When Mn1 Pt5 Ta4 (space group P4/mmm, #123) is calculated with r²SCAN, the sizes of spin moments (with spin-orbit coupling, Mn) is 4.05 μB.
We ran r²SCAN on Ir4 Rh1 Ta5 (space group P4/mmm, #123) and found that its electrons per atom (filled shells, Ta 5d) is 3.9, its band centre from the Fermi level (filled shells, Ta 5d) is -2.89 eV, its electrons per atom (filled shells, Rh 4d) is 8.2, its band centre from the Fermi level (filled shells, Rh 4d) is -3.09 eV, its electrons per atom (filled shells, Ir 5d) is 7.9 and its band centre from the Fermi level (filled shells, Ir 5d) is -3.44 eV.
When Ga1 O1 Pt1 Sc4 (space group Cmcm, #63) is calculated with r²SCAN, the plasma frequency is 2.28 eV, the rms Fermi velocity is 2.56 ×10⁵ m/s, the resistivity times mean free path is 27.6 ×10⁻¹⁶ Ω m², the lowest plasma frequency is 1.06 eV, the highest plasma frequency is 2.73 eV and the resistivity times mean free path along best axis is 19.4 ×10⁻¹⁶ Ω m².
We ran r2SCAN+rVV10 on Hf1 P1 S5 Tl1 (space group P-1, #2) and found that its field gradient Vzz (P) is -2.93 ×10²¹ V/m² and its field gradient's asymmetry (P) is 0.72.
When Ge4 La1 Ni9 (space group I4/mcm, #140) is calculated with r²SCAN, the interband ε2 (0.5 eV) is 120, the interband ε2 (0.75 eV) is 59, the interband ε2 (1 eV) is 31, the interband ε2 (1.25 eV) is 19, the interband ε2 (1.5 eV) is 16 and the interband ε2 (2 eV) is 16.
We ran r²SCAN on H1 I1 O1 Sr1 (space group C2/m, #12) and found that its mean Bader basin volume (Sr) is 19.4 Å³, its mean Bader basin volume (O) is 18.9 Å³, its mean Bader basin volume (H) is 3.5 Å³ and its mean Bader basin volume (I) is 53.5 Å³.
We ran r²SCAN on Hf3 Ti1 (space group Pmm2, #25) and found that its volume is 21.2 Å³ per atom.
When Y3RhAl3Sn2 (space group P-62m) is calculated with r²SCAN, the volume is 21.8 Å³ per atom.
When Cr1 Mn2 Pt1 (space group I4/mmm, #139) is calculated with r²SCAN, the magnetisation is 0.89 T and the spin polarisation at Fermi level is -3 %.
We ran r2SCAN+U on F5 Mn6 O7 (space group Amm2, #38) and found that its magnetisation is 0.061 T.
We ran r²SCAN on Ni4 Rh1 (space group I4/mmm, #139) and found that its interband ε2 (3 eV) is 11 and its interband ε2 (5 eV) is 4.7.
We ran r2SCAN+rVV10 on Al1 Te1 (space group C2/m, #12) and found that its electron mass (at 3° from [10−1]) is 0.43 m_e, its electron mass (along b) is 0.59 m_e and its electron mass (at 25° from the normal to the ab plane) is 1.1 m_e.
When Fe1 Mn2 N1 Zn1 (space group P4/mmm, #123) is calculated with r²SCAN, the volume is 11.8 Å³ per atom.
We ran HSE on Bi1 Ga1 Hf2 Pd2 (space group I-42d, #122) and found that its calculated least direct gap is 0.49 eV, its calculated band gap with spin-orbit coupling is 0.49 eV and its calculated least direct gap with spin-orbit coupling is 0.49 eV.
We ran r2SCAN+rVV10 on C18H12F2O6 (space group P21/c) and found that its volume is 9.7 Å³ per atom.
We ran r²SCAN on S6 Ti3 V1 (space group P-31c, #163) and found that its largest spin moment within a sphere is 1.98 μB.